Calculated properties

Calculations on the (001) surface of Pb3Se2Te [Immm] (6.6 Å film) with PBEsol yield a surface energy γ of 0.62 J m-2.

With MACE-MPA-0 (machine-learned potential), we obtain for an alpha-lithium gallate(11-20) slab (8.7 Å thick) a surface energy γ of 1.42 J m-2.